First-principles data

| Crystal | System | Method | Remark | Result |
|---|---|---|---|---|
| NaCl-type ZnO with 25% Li and 25% In substitution on the cation sublattice | fully relaxed, single Zn24Li12In12O48 SQS | r2SCAN+rVV10 | - | average QTAIM atomic charge of Zn 1.32 e; average QTAIM atomic charge of In 1.92 e; average QTAIM atomic charge of Li 0.91 e; average QTAIM atomic charge of O -1.36 e |
| ruthenium (0001) bearing a complete H adlayer in the fcc positions | C atom (bonded to 2 H and 2 C) of intact adsorbed (3-aminopropyl)triethoxysilane, surface coverage 0.63 nm⁻² | r2SCAN ΔSCF on r2SCAN+rVV10 geometries | not checked against measurements; at best metastable, as a reacted form is lower; the hole is probably overscreened in this small cell | core-level C 1s binding-energy shift (relative to C bonded to 2 H and 2 C in gaseous APTES, after adding the adsorbate-free surface's work function) 0.07 eV; final-state (screening) part of the C 1s shift (relative to C bonded to 2 H and 2 C in gaseous APTES, after adding the adsorbate-free surface's work function) -1.34 eV |
| reaction of PtF6 with HI to form PtF5I and HF in the gas phase | - | transition-state theory with Eckart tunneling on ωB97M-V//ωB97X-D3(BJ) | this method missed its lab check on rates; in ωB97M-V at 300 °C it's limited by collisions, so only an upper bound; one step's saddle wasn't found in DFT; overstated, as the saddle lies below the reactants; strong spin-orbit coupling is left out | log10(k_∞/cm³ molecule⁻¹ s⁻¹) at 100 °C -9.6; log10(k_∞/cm³ molecule⁻¹ s⁻¹) at 200 °C -9.6; log10(k_∞/cm³ molecule⁻¹ s⁻¹) at 300 °C -9.5; log10(k_∞/cm³ molecule⁻¹ s⁻¹) at 400 °C -9.5 |
| wurtzite Al0.75Sc0.25N with O on 6.25% of the anion sites and compensating vacancies on 2.08% of the cation sites | (0001) film at -3% biaxial strain, one quasi-random Al35Sc12N45O3 cell, uniform polarization reversal through the layered hexagonal structure | DFT-PBEsol | the same calculation in r2SCAN+rVV10 missed its lab check; real films switch at far lower fields | intrinsic E_c from the steepest slope of the path (forward) 37.1 MV/cm; intrinsic switching field from the maximum slope of the energy path, backward 37.1 MV/cm |
| the reaction SiH3Cl* → SiH2Cl* + H* on Si-terminated Mo3Si(110) precovered with 3.7 PF3 per nm² | 1.35 nm² cell | RPBE//rev-vdW-DF2 | not checked against measurements; the layer rearranges into a higher form than its reference, and a lower one may exist | reaction energy with each species adsorbed separately -0.10 eV |
| surface step Al(N(CH3)2)* + H* → Al* + HN(CH3)2* on the Al-terminated Ni2Al3(10-11) surface | - | harmonic transition-state theory on rev-vdW-DF2 | this method missed its lab check on barriers; the saddle is only one stage's, and another may be higher; DFT didn't follow the whole path | log10 of the forward rate constant in site⁻¹ s⁻¹ at 200 °C and unit coverages -2.7; log10 of the forward rate constant in site⁻¹ s⁻¹ at 300 °C and unit coverages 0.2; log10 of the forward rate constant in site⁻¹ s⁻¹ at 400 °C and unit coverages 2.3; 300 °C reverse rate constant per site at unit coverages, log10(k/s⁻¹) 2.4 |
| amorphous In-Zn-O with In:Zn = 1:2 | O atom (neighbours In at 2.05 Å (which has 4 O), In at 2.20 Å (6 O), In at 2.45 Å (6 O), In at 2.49 Å (6 O); 2.19 Å from the defect) at an O vacancy (charge +2; the missing O was bonded to 2 In and 2 Zn; nearest metals In at 2.2 Å, Zn at 2.2 Å, In at 2.3 Å, Zn at 2.8 Å and Zn at 3.4 Å) | LAK ΔSCF on r2SCAN geometries | not checked against measurements; a learned potential made the glass; without the cell's charged background, about 0.2 eV higher per unit of positive charge | O 1s XPS binding energy shift vs. the mean over O atoms in the defect-free film 0.27 eV |
| oxygen-vacancy–hydrogen complex near the interface of amorphous-SiO2-capped monolayer MoS2 | d_int = 1.8 Å (in a-SiO2, from interface #1) | r2SCAN+rVV10 | one site in one model; shallow levels aren't counted; includes a wider rearrangement of the stack | stable charge state with the Fermi level at the VBM of monolayer MoS2 1 e; ground-state defect charge q with ε_F at the monolayer MoS2 conduction-band minimum 0.00 e |